First-principles data

| Crystal | Space group | Theory | Result |
|---|---|---|---|
| BiSbTe2Br2 | Pm | vdW-DF3-opt2 | volume 35 Å³/atom |
| tetragonal Au<sub>2</sub>Cu<sub>3</sub> | No. 139 | r2SCAN | lattice constant a 3.078 Å; lattice constant c 14.68 Å; density 13.96 g/cm³; mean distance to the nearest neighbour 2.595 Å; shortest distance from Cu to its first shell of neighbours 2.499 Å; longest distance from Cu to its first shell of neighbours 3.078 Å |